DFT results

Task: estimate the PBEsol on HSE06 geometries result for the C–S complex (C$_\text{Si}$–S$_\text{C}$) in 4H-SiC (P6$_3$mc) (4H polytype, charge +1, spin 1/2, on the hexagonal site of C and the quasi-cubic site of Si, about Cs symmetry, nucleus: C with 4 Si at 1.87 to 1.90 Å, 4.34 Å from the atom with the most spin, mean of 2 alike).
Answer: isotropic ¹³C hyperfine coupling constant 17.2 MHz, axial component b of the carbon-13 hyperfine tensor (A∥ = a + 2b) 1.34 MHz and net spin within the atom's Voronoi cell 0.015 electrons

Q: What does DD-PBE0 on HSE06 geometries give for Mg on C's site next to a vacancy of C in C (Fd-3m) (charge -3, spin 1/2, about Ci symmetry, nucleus: C with 3 C at 1.49 to 1.51 Å and 1 Mg at 2.06 Å, 2.75 Å from the atom with the most spin, mean of 2 alike)?
A: The isotropic ¹³C hyperfine coupling constant is 65.9 MHz, the axial component b of the carbon-13 hyperfine tensor (A∥ = a + 2b) is 19.4 MHz and the net spin within the atom's Voronoi cell is 0.168 electrons.